## nickel tantalate (P42/mnm, No. 136)
r2SCAN+U results
net moment: 0.00 μB/atom

## BiNiON (P4/nmm)
r2SCAN results
remark: has imaginary modes; without LO-TO splitting
top optical phonon: 472 cm-1

## Cr2 Se4 V1 (C2/m, No. 12)
r2SCAN results
nearest neighbours (Cr–Se): 2.50 Å
nearest neighbours (V–Se): 2.61 Å

## Ca6HfO8 (Fm-3m)
r2SCAN results
mean linear thermal expansion (1000 K): 12.9 ppm/K
mean linear thermal expansion (1300 K): 12.9 ppm/K